Computed values

PBEsol gives the neutral Li interstitial (Liᵢ) in t-hafnium oxide (calculated in a cell of 24 atoms) a largest shift of a host atom of 0.223 Å.
PBEsol predicts that the neutral Zr self-interstitial (Zrᵢ) in ZrCuSi₂ in P4/nmm (calculated in a cell of 32 atoms) has a largest shift of a host atom of 2.069 Å.
r2SCAN predicts that a neutral Si vacancy (4-fold site) in Si2CGe in R3m (28-atom cell) has a largest shift of a host atom of 0.431 Å.
PBEsol gives neutral B on the P site (B_P) in InB₂P₂As in I4̄m2 (calculated in a cell of 30 atoms) a largest shift of a host atom of 0.308 Å.
PBEsol gives the neutral Nb self-interstitial (Nbᵢ) in beta-diniobium nitride in P3̄1m (calculated in a cell of 27 atoms) a largest shift of a host atom of 0.421 Å.
LDA gives the neutral H interstitial (Hᵢ) in trigonal tellurium in P3₁21 (calculated in a cell of 27 atoms) a largest shift of a host atom of 0.372 Å.
PBEsol predicts that the neutral Cd self-interstitial (Cdᵢ) in BaCd₂Sb₂ in P3̄m1 (calculated in a cell of 30 atoms) has a largest shift of a host atom of 0.107 Å.
PBEsol gives the neutral H interstitial (Hᵢ) in tetragonal tungsten disilicide (calculated in a cell of 27 atoms) a largest shift of a host atom of 0.151 Å.
PBEsol gives the neutral Si self-interstitial (Siᵢ) in Al₈C₃Si₃ in P1 (calculated in a cell of 28 atoms) a largest shift of a host atom of 2.102 Å.
r2SCAN predicts that a neutral O vacancy (site 1 of 2) in SiO2 in P213 (24-atom cell) (remark: doubtful) has a largest shift of a host atom of 0.880 Å.
PBEsol gives the neutral H interstitial (Hᵢ) in La₅Sb₃ in P6₃/mcm (calculated in a cell of 32 atoms) a largest shift of a host atom of 0.026 Å.
PBEsol predicts that the neutral Ge self-interstitial (Geᵢ) in Ba₅Ge₃ in P4/ncc (calculated in a cell of 32 atoms) has a largest shift of a host atom of 1.103 Å.
PBEsol gives the neutral In self-interstitial (Inᵢ) in In₂Al₅AsSb₆ in P1 (calculated in a cell of 28 atoms) a largest shift of a host atom of 0.378 Å.
PBE gives the neutral H interstitial (Hᵢ) in Si₂GeSn in P3m1 (calculated in a cell of 36 atoms) a largest shift of a host atom of 0.478 Å.
PBEsol predicts that the neutral O interstitial (Oᵢ) in PbCdSSe in R3m (calculated in a cell of 28 atoms) has a largest shift of a host atom of 0.551 Å.
r2SCAN predicts that the neutral H interstitial (Hᵢ) in TiNbSiGe in Cm (calculated in a cell of 32 atoms) has a largest shift of a host atom of 0.260 Å.
PBE predicts that the neutral H interstitial (Hᵢ) in Mg₂GaAl₃O₈ in C2/m (calculated in a cell of 28 atoms) has a largest shift of a host atom of 0.360 Å.
r2SCAN predicts that a neutral O interstitial in TiB in Pnma (32-atom cell) has a largest shift of a host atom of 0.398 Å.
PBE gives a neutral O interstitial in Mn5O8 in C2/m (26-atom cell) (remark: doubtful: this method may have relaxed the cell to another structure than the given one) a largest shift of a host atom of 0.814 Å.
PBEsol predicts that the neutral O self-interstitial (Oᵢ) in InGaO₃ in R3̄ (calculated in a cell of 40 atoms) has a largest shift of a host atom of 0.880 Å.
PBE+D3(BJ) predicts that the neutral O interstitial (Oᵢ) in W₂S₃Se in P3m1 (calculated in a cell of 24 atoms) has a largest shift of a host atom of 1.417 Å.
LDA predicts that a neutral C interstitial in PdZn in R-3m (32-atom cell) has a largest shift of a host atom of 0.164 Å.
rVV10 gives the neutral Ta self-interstitial (Taᵢ) in Hf₃TaSe₇Te in P3m1 (calculated in a cell of 36 atoms) a largest shift of a host atom of 0.261 Å.
PBE predicts that a neutral missing O atom (v_O) (2-fold site) in InSi₂TaO₈ in I4̄m2 (calculated in a cell of 36 atoms) has a largest shift of a host atom of 0.194 Å.
PBEsol predicts that a neutral missing O atom (v_O) in hafnium silicate (HfSiO₄) in F4̄3m (calculated in a cell of 24 atoms) has a largest shift of a host atom of 0.307 Å.
PBEsol gives a neutral B interstitial in TiSe in P63/mmc (36-atom cell) a largest shift of a host atom of 0.195 Å.
rev-vdW-DF2 predicts that the neutral Mo self-interstitial (Moᵢ) in WMoTe₄ in P6̄m2 (calculated in a cell of 24 atoms) has a largest shift of a host atom of 1.502 Å.
PBEsol gives the neutral F interstitial (Fᵢ) in tetragonal rutile tin dioxide (calculated in a cell of 24 atoms) a largest shift of a host atom of 0.364 Å.
PBEsol predicts that a neutral missing O atom (v_O) (site 4 of 4) in PbCaTi₂O₆ in Pmm2 (calculated in a cell of 30 atoms) has a largest shift of a host atom of 0.172 Å.
PBE gives the neutral C self-interstitial (Cᵢ) in TiVC₂ in R3̄m (calculated in a cell of 28 atoms) a largest shift of a host atom of 1.623 Å.
r2SCAN gives the neutral Ge self-interstitial (Geᵢ) in Pt₂GeSi in Pmc2₁ (calculated in a cell of 32 atoms) a largest shift of a host atom of 2.281 Å.
PBEsol predicts that the neutral N interstitial (Nᵢ) in SrCu₂As₂ in I4/mmm (calculated in a cell of 25 atoms) has a largest shift of a host atom of 0.317 Å.